Simulation summary

ordered SnS1.5Se0.5 in P3m1 was studied in PBE+D3(BJ), where its electron effective mass m* equals 0.34 m₀.
CuAu-ordered GaAlAs2 in P-4m2 (-1.5% uniaxial strain along [100]) was studied in DFT (LDA), where its electron effective mass m* equals 0.14 m₀.
TiSiO4 in C2 ((010) plane strained biaxially by +1%) was studied in optB88-vdW (remark: doubtful), where its electron effective mass m* equals 2.03 m₀.
alpha-Si3N4 was studied in DFT (PBEsol), where its electron effective mass m* equals 0.69 m₀. When Si3N4 (amorphous) is measured, the electron mass is 0.5 m_e (film, approximate value).
Hf2SnSiO8 in Immm was studied in DFT (PBE), where its electron effective mass m* equals 0.37 m₀.
Within DFT (r2SCAN), SiO2 in C2221 ((100) plane strained biaxially by -3%) is found to have an electron effective mass m* of 0.53 m₀. As measured, SiO2 (amorphous) has an electron mass of 0.5 m_e (film, tunnelling effective mass, thermally grown thin oxide, Fowler-Nordheim tunnelling).
A sheet of Mo2SSe3 (-1.6% biaxial strain in its plane) was studied in GLLB-SC, where its electron effective mass m* equals 0.61 m₀.
Sc2Te2ClI in P3m1 was studied in optB88-vdW, where its electron effective mass m* equals 0.93 m₀.
3R-MoS2 in R3m ((0001) plane strained biaxially by -0.5%) was studied in DFT (PBEsol), where its electron effective mass m* equals 0.58 m₀. As measured, MoS2 (P63/mmc) has an electron mass of 0.85 m_e (approximate, electron-doped surface layer, density of order 1e13 cm-2, ARPES).
Within DFT (r2SCAN), Ca2SnO4 in Pbam is found to have an electron effective mass m* of 0.38 m₀.
Within DFT (PBEsol), SnGe3Si2N8 in Pm (+1.6% uniaxial strain along [010]) is found to have an electron effective mass m* of 0.30 m₀.
Within DFT (PBEsol), KLiTa2O6 in R3 (remark: doubtful) is found to have an electron effective mass m* of 2.63 m₀.
Within DFT (PBE), LaNbO4 in Pmc21 (remark: doubtful) is found to have an electron effective mass m* of 4.21 m₀.
Al4Sb2AsP in P-42m was studied in PBE+D3(BJ), where its electron effective mass m* equals 0.14 m₀.
AlB7N8 in Imm2 was studied in GFN1-xTB (tight binding) (remark: doubtful: it relaxed to a cell whose proportions differ from the given one's by over 8%), where its electron effective mass m* equals 1.26 m₀.
Within DFT (LDA), KLaTi2O6 in P4/mmm (+2.4% shear strain between [100] and [001]) is found to have an electron effective mass m* of 0.54 m₀.
CsSnClI2 in Pmmm (-1% uniaxial strain along [010]) was studied in LAK, where its electron effective mass m* equals 0.86 m₀.
Within DFT (PBE), delafossite CuTaN2 (remark: doubtful) is found to have an electron effective mass m* of 0.34 m₀.
AgCuCl2 in P3m1 (+1.2% biaxial strain in the (0001) plane) was studied in DFT (r2SCAN), where its electron effective mass m* equals 0.27 m₀.
Sc3GaAl2N6 in Amm2 ((100) plane strained biaxially by +2.4%) was studied in DFT (r2SCAN), where its electron effective mass m* equals 0.34 m₀.
TlPbI3 in Pm-3m was studied in rVV10, where its electron effective mass m* equals 0.16 m₀.
wurtzite AlN (-3% axial strain in the [11-20] direction) was studied in DFT (r2SCAN), where its electron effective mass m* equals 0.31 m₀.
Within DFT (PBE), an ultrathin sheet of MoTe2 is found to have an electron effective mass m* of 0.56 m₀.
ZrSn2GeSi2N8 in Pm (-3% axial strain in the [001] direction) was studied in DFT (PBE), where its electron effective mass m* equals 0.30 m₀.